Calculated properties

short-circuited Mo(110)/wurtzite Ga0.67Sc0.33N(0001)/Mo(110) capacitor, film of 8 cation monolayers, minority cations ordered in zigzag chains, bcc Mo strained in-plane to the film, single-domain by LDA on r2SCAN+rVV10 geometries (remark: the same calculation in HSE06 missed its lab check; the electrode is strained by up to 5.2%; an interface reacted) => n-type SBH (polarization away from the interface) 1.14 eV, electron barrier height for polarization directed toward the interface 1.23 eV, EF − EV at the interface that the polarisation points away from 1.94 eV, Schottky barrier for holes ΦBp (P toward the contact) 1.84 eV
4-layer GaS stack in AbbA BccB CaaC BccB stacking order, bottom-up stacking notation, uppercase anions by HSE06 on r2SCAN+rVV10 geometries (remark: not checked against measurements) => calculated band gap 2.6 eV
SiF2–NH linkage (Si–N) in the cyclic silicon nitride cluster SiF2NH(SiH2NH) cleaved by water in aqueous solution, +3 explicit H2O, pure H2O, associative by DLPNO-CCSD(T)/CBS//B3LYP-D4 plus ωB97M-V/SMD solvation (remark: this method missed its lab check; the change with temperature is unreliable; ωB97M-V's Si-N barriers are far below those from measured etch rates) => log10 of the Eyring rate constant per bond (s⁻¹) in pure water at 80 °C 6.1, log10 of the Eyring rate constant per bond (s⁻¹) in pure water at 160 °C 5.7
surface reaction SiHI(a) → SiI(a) + H(a) on the Si termination of HfSi(210) (unit cell axes b < c < a) by rev-vdW-DF2 (remark: not checked against measurements) => reaction energy with each species adsorbed separately 0.26 eV